With AM05, we obtain for Ge2SeTe [P4/mmm] (at 1 GPa) a volume per atom of 23.4 Å³ per atom.
Calculations on HgSiO3 [No. 12] (under an applied pressure of 6 GPa) with HSE06 hybrid DFT yield a calculated min. direct gap of 1.987 eV.
Calculations on Pt2Al3 [No. 164] with MEAM (force field) yield a volume per atom of 16.2 Å³ per atom.
Calculations on Ba2HfZrO6 [No. 123] with PBE+D3(BJ)-ATM yield a formation energy from the elements of -3.39 eV/atom.